{"compound": "alpha-cristobalite SiO2 (101) surface carrying 4.9 × 10¹⁴ single silanols/cm²", "system": "band of the rock of CH3 bonded to Si (mixed with the antisymmetric Si-C stretch of CH3 bonded to Si; the 2nd highest in wavenumber of 3 such; 2 modes per cell) at the reacting site before the step O-SiMe3* + MgCp2 → O-Mg(C5H5)* + Si(C5H5)Me3 (earlier: SiMe3(NMe2) binds at O-H and loses NMe2 as HNMe2), in-plane cell area of 1.6 nm²", "method": "r²SCAN+rVV10", "share of the named motion in the band [%]": 58}